amorphous InGaZnO4 (cooled at 3 K/ps), O atom (bonded to 1 In, 2 Ga and 1 Zn; 2.63 Å from the defect) at interstitial H (charge -1; as a hydroxyl; nearest metals Ga at 2.4 Å, Ga at 2.4 Å, In at 2.6 Å, In at 2.7 Å and In at 2.9 Å) by HSE06 on r2SCAN geometries (remark: such values missed their lab check; a learned potential made the glass; metals trap two of the electrons, and in HSE06 such forms are almost never as stable as charge +1) => ¹⁷O QCC (C_Q) -1.21 MHz